Computed values

DFT (PBEsol) gives a neutral C vacancy (next to 3 Al and 3 Ti) in Al4Ti3C6 (R-3m) (52-atom cell, from the pure elements) an energy of formation of 0.50 eV.
DFT (r2SCAN) predicts that IrCaO₄ (C2/c) has a density of states within about 0.4 eV of the Fermi energy of 0.435 states/eV per atom, a spin polarization near the Fermi level of 78.47 % and a maximum local spin moment of 0.480 Bohr magnetons.
r²SCAN+SOC predicts that neutral vanadium on the iridium site in IrV₂Ti (P4₂/mmc) (32-atom simulation cell, with respect to the elemental phases) has an energy of formation of 2.60 eV.
SevenNet-0 (machine-learned potential) gives In₃Au₄SbO₈ (R3̄m) an incompressibility of 103 GPa.